Computed values

| Crystal | Case | Method | Remark | Result |
|---|---|---|---|---|
| TiN(100) (clean surface) | surface Ti atom (bonded to 5 N, and to Si of the adsorbate; 0.1 Å below the adsorbate-free surface's top heavy atom) beside intact adsorbed SiI4, at a coverage of 0.86/nm² | RPBE ΔSCF on r2SCAN+rVV10 geometries | its lab check passed, but had no case like this; partly dissociated, with a bond stretched by over 18%; at best metastable, as a reacted form is lower | core-level Ti 2p3/2 binding-energy shift (relative to the substrate's own line) -0.12 eV |
| pristine (101) facet of anatase TiO2 | surface Ti atom (bonded to 5 O, and to F of the adsorbate; 0.8 Å below the adsorbate-free surface's top heavy atom; one of 2 alike) beside intact adsorbed hexafluorobutadiene, at a coverage of 0.86/nm² | r2SCAN ΔSCF on r2SCAN+rVV10 geometries | its lab check passed, but had no case like this; at best metastable, as a reacted form is lower; less sure, as electrons probably drifted into a level that the hole pulls down; less sure for a transition metal in a compound | core-level Ti 2p3/2 binding-energy shift (relative to the substrate's own line) -0.09 eV; final-state (screening) part of the Ti 2p3/2 shift (relative to the substrate's own line) 0.22 eV |
| adsorbate-free CoSi2(111) cut to expose an intact Si-Co-Si sandwich layer | Ti atom (bonded to 4 I, and to Co and 3 Si of the surface) of intact adsorbed TiI4, at a coverage of 0.91/nm² | PBEsol ΔSCF on r2SCAN+rVV10 geometries | not checked against measurements; partly dissociated, with a bond stretched by over 18%; at best metastable, as a reacted form is lower; less sure for a transition metal in a compound | core-level Ti 2p3/2 binding-energy shift (relative to Ti bonded to 4 I in gaseous titanium tetraiodide, after adding the adsorbate-free surface's work function) -2.85 eV |
| Ir(111) (clean surface) | Ti atom (bonded to 4 O, and to Ir of the surface) of intact adsorbed Ti(OMe)4, at a coverage of 0.98/nm² | PBEsol ΔSCF on r2SCAN+rVV10 geometries | not checked against measurements; less sure for a transition metal in a compound | core-level Ti 2p3/2 binding-energy shift (relative to Ti bonded to 4 O in gaseous Ti(OMe)4, after adding the adsorbate-free surface's work function) -1.32 eV |
| amorphous InGaZnO4 with 6.9 OH per nm² | Ti atom (in C6H15O3Ti; bonded to 3 O, and to 2 O of the surface) of the adsorbed product of the step O-Ti(OiPr)3* + H2O → O-Ti(OH)(OiPr)2* + iPrOH (earlier: Ti(OiPr)4 binds at O-H and loses OiPr as iPrOH), coverage 0.86 per nm² | PBEsol ΔSCF on r2SCAN+rVV10 geometries | not checked against measurements; one small patch, and a learned potential made the glass; the surface is metastable, as it has a lower form; the product may have lower forms; less sure for a transition metal in a compound | core-level Ti 2p3/2 binding-energy shift (relative to Ti bonded to 4 O in gaseous Ti(OiPr)4) -0.16 eV |
| MgO(100) (clean surface) | Ti atom (in Cl3Ti; bonded to 3 Cl, and to 2 O of the surface) of the adsorbed product of the step TiCl4 → TiCl3* + Cl*, at a coverage of 0.71/nm² | HSE06 ΔSCF on r2SCAN+rVV10 geometries | not checked against measurements; the product may have lower forms; less sure, as electrons probably drifted into a level that the hole pulls down; less sure for a transition metal in a compound | core-level Ti 2p3/2 binding-energy shift (relative to Ti bonded to 4 Cl in gaseous TiCl4) -3.09 eV |